* GaN, vacancy-S pair (VN–SN), charge +1, spin 1/2, about C1 symmetry, nucleus: Ga with 3 N at 1.93 to 1.98 Å, 3.09 Å from the atom with the most spin: r²SCAN on HSE06 geometries ⁶⁹Ga quadrupole coupling constant 32.1 MHz, integrated spin magnetization in the atom's Voronoi volume 0.163 electrons